According to DFT (r2SCAN), the neutral Hf vacancy in MgHfNi2Bi2 in Fdd2, orthorhombic (relative to the pure elements, supercell of 24 atoms) has a defect formation energy of 2.33 eV.
At the DFT (PBEsol) level, Sc at the Zr position (next to 1 Al, 12 Ni and 3 Zr) in Zr3Ni8Al in Cm, monoclinic (on 1 of 9 sublattice sites) shows a ΔE_sub of -0.14 eV.